DFT (PBEsol) run on Hg6Se4TeS in C222, on the lattice of Cd6Se4TeS finished: calculated E_gap = 0.0 eV
r2SCAN meta-GGA run on Ta3TiRh4Cu16 in P-43m, at 6 GPa finished: calculated E_gap = 0.0 eV
HSE06 hybrid DFT run on Sn3Sb2Se6 in P-31m finished: calculated E_gap = 0.0 eV
DFT (PBEsol) run on Co8Ir4AlTaTi2 in Fmm2 finished: calculated E_gap = 0.0 eV
HISS run on NiIr2CoY2 in C2/m finished: calculated E_gap = 0.0 eV
r2SCAN meta-GGA run on Co2ZrSi3 in I4/mmm finished: calculated E_gap = 0.0 eV
optB88-vdW run on C6H7N3O3 in P21/c finished: calculated E_gap = 3.1 eV
PBEsol+SOC run on Ga2Fe2Te5 in P-3m1 (remark: not the ground state) finished: calculated E_gap = 0.0 eV
HISS+SOC run on C6HI2N3O6 in C2 finished: calculated E_gap = 2.9 eV
B1WC run on TaGaSrSe5 in C2/c finished: calculated E_gap = 0.3 eV
r2SCAN meta-GGA run on CsAg2OCl in P4/mmm finished: calculated E_gap = 0.7 eV
CAM-B3LYP run on ordered Sr3Si0.75Ge0.25O in Pm, -3% uniaxial strain along [001] finished: calculated E_gap = 3.0 eV
PBEsol+DMFT run on CuCo4Ru2 in R3m finished: calculated E_gap = 0.0 eV
HSE06 hybrid DFT run on ordered In0.5Sc0.5N in P-3m1 finished: calculated E_gap = 2.1 eV
HSE06 hybrid DFT run on Ge6S3Se2Te in Cm, +2.4% biaxial strain in the (001) plane finished: calculated E_gap = 0.5 eV
DD-r2SCANH run on SnRb2H5F in I4mm, +2.25% uniaxial strain along [100], other dimensions held finished: calculated E_gap = 4.5 eV
SCC-DFTB+LJ (tight binding) run on C28H30O2S2 in P-1, at 4 GPa finished: calculated E_gap = 1.4 eV
r2SCAN meta-GGA run on Ca3SeO6 in R-3 finished: calculated E_gap = 3.6 eV
CAM-B3LYP run on C10H22 in P-1, at 1 GPa finished: calculated E_gap = 11.4 eV
r2SCAN meta-GGA run on MnTiS8 in P422 finished: calculated E_gap = 0.0 eV
HSE06+D3(BJ) run on ordered NbMo0.5W0.5S3Se in P1, -2% biaxial strain in the (001) plane (remark: doubtful) finished: calculated E_gap = 0.2 eV
r2SCAN+D3(BJ) run on C6H16Al2Cl4N2 in P-1, +1% uniaxial strain along [010] finished: calculated E_gap = 6.1 eV
HSE12s run on ordered SnS0.2Te0.8 in Imm2 finished: calculated E_gap = 0.0 eV
HSE06 hybrid DFT run on Al4CdSb4Se in R3m finished: calculated E_gap = 1.5 eV
GW (G0W0@HSE06) run on MnCa2Se3 in Cmcm, spins alternating (001) planes finished: calculated E_gap = 3.5 eV
MN12-SX run on PbSi5CGe5 in P3m1 finished: calculated E_gap = 0.0 eV
DFT (PBEsol) run on VCoO4 in Cmmm finished: calculated E_gap = 0.0 eV
HSE06+D3(BJ) run on ordered Hf0.5Zr0.5S1.5Se0.5 in Cm finished: calculated E_gap = 1.6 eV
HSEsol run on ordered MgTiIrIn0.5Al0.5 in P-4m2, +1% biaxial strain in the (001) plane, other dimensions held finished: calculated E_gap = 1.2 eV
rMS-RPBEl run on Ni4Pt4CoFe in P4mm finished: calculated E_gap = 0.0 eV
BLYP run on TlScK2Br6 in R3 finished: calculated E_gap = 2.9 eV
MVS run on Ag2SbGaSe4 in C2 finished: calculated E_gap = 1.4 eV